First-principles data

Q: What does PET-MAD-S 1.6 (machine-learned potential) give for BaLaAuS2Se (Cmcm)?
A: The heat of formation is -1.88 eV atom⁻¹.